{"compound": "Ni at the Σ7 (0001) twist grain boundary in hcp Ru", "system": "substituting for Ru, 2.26 solute atoms per nm²", "method": "r2SCAN", "remark": "the solute changed the boundary's structure", "minimum Ni–Ru separation [Å]": 2.42, "Bader partial charge on the Ni solute [e]": 0.00, "Δδn (normal expansion, relative to clean GB) [Å]": -0.02}
{"compound": "zinc-blende GaAs", "space_group": "F-43m", "system": "Sn on Ga's site next to a vacancy of Ga, charge -1, spin 1/2, about C1 symmetry, nucleus: As with 4 Ga at 2.45 to 2.48 Å, 4.07 Å from the atom with the most spin, the lower in isotropic coupling's size of 2 such", "method": "HSE06", "remark": "probably depends on the cell's size; sensitive to the k-mesh; the isotropic part lacks core polarization; in a test radical the isotropic part was over 25% off the all-electron value", "⁷⁵As isotropic hyperfine coupling constant a_iso [MHz]": 18.9, "⁷⁵As anisotropic hyperfine constant b (A∥ = a + 2b) [MHz]": 15.2}